DFT results

Task: estimate the r2SCAN+rVV10 result for HgMnBr4 in R-3m.
Answer: net magnetization 0.83 μB per atom

Task: estimate the HSEsol result for Y4Te3S4 in C2/m.
Answer: formation enthalpy -1.96 eV atom⁻¹

Q: What does r2SCAN give for CaYMnGe2 in Cmcm?
A: The net magnetization is 0.00 μB per atom.

Q: What does PBE give for KEuI3 in Cmcm?
A: The formation enthalpy is -1.58 eV atom⁻¹.

Task: estimate the r2SCAN result for Al₉O₃N₇ in R3m.
Answer: shear elastic modulus 122 GPa and tensile modulus 308 GPa

Task: estimate the r2SCAN result for CaNi3ZnGe in P-62m.
Answer: formation enthalpy -0.36 eV atom⁻¹

Q: What does HSE06 give for PtSi₄P₂ in C2/m?
A: The mean atomic volume is 17.3 Å³ per atom.

Q: What does r2SCAN give for CePtSb in P6₃mc?
A: The shear elastic modulus is 37 GPa and the tensile modulus is 98 GPa.

Task: estimate the r2SCAN result for Ag₂HgO₂ in P4₃2₁2.
Answer: crystallographic density Dx 9.19 g/cm³, formation energy ΔEcp relative to the most competing phases -19 meV/atom and cohesive energy (E_coh) 2.65 eV atom⁻¹

Q: What does PBE give for EuMgIn₃ in I4̄m2?
A: The highest magnetic moment on any atom is 6.90 μB, the net magnetization is 0.59 T, the unsigned degree of spin polarisation at EF is 18 % and the FM stabilisation energy against the most favourable competing order is 2 meV per magnetic atom.

Task: estimate the r2SCAN result for K₃GdF₆ in P2₁/c (remark: the magnetic order is undecided).
Answer: net magnetization 0.70 μB per atom

Task: estimate the r2SCAN result for Sr2MgP2 in Cmc21.
Answer: r2SCAN high-frequency relative permittivity 6.86

Task: estimate the an optimally tuned hybrid with spin-orbit coupling result for K₂LiInF₆ in Fm3̄m.
Answer: calculated VBM–CBM gap 10.90 eV

Q: What does r2SCAN give for InSnTe in R3̄m?
A: The calculated lowest direct bandgap is 0.11 eV.

Q: What does r2SCAN give for SmInSn2 in P4/mmm?
A: The crystallographic density Dx is 8.01 g/cm³, the formation energy ΔEcp relative to the most competing phases is 17 meV/atom and the total DOS at the Fermi energy is 0.41 per eV per atom.

Task: estimate the HSE06 result for PdSeCl in P1̄.
Answer: calculated lowest direct bandgap 1.47 eV